- Sn on Ta's site in amorphous TaB2, mean over sites: r2SCAN (remark: not checked against measurements; a learned potential made the glass; some hops end in hardly any well; only 2 sites gave a value; sites were chosen for an easy hop of the host's atom) activation barrier for a jump into an adjacent vacant Ta site 0.91 eV, excess activation energy of vacancy-mediated hopping over Ta's own (hop barrier difference less vacancy binding) -2.10 eV
- Pt_Ta substitutional defect in amorphous Ta₅₀C₂₅N₂₅, unweighted average over sites: PBEsol on r2SCAN geometries (remark: not checked against measurements; a learned potential made the glass; some hops end in hardly any well; sites were chosen for an easy hop of the host's atom) activation barrier for a jump into an adjacent vacant Ta site 0.46 eV
- Bi_Ta substitutional defect in amorphous Ta₄N₅, unweighted average over sites: PBEsol on r2SCAN geometries (remark: not checked against measurements; a learned potential made the glass; only 2 sites gave a value; sites were chosen for an easy hop of the host's atom) activation barrier for a jump into an adjacent vacant Ta site 1.38 eV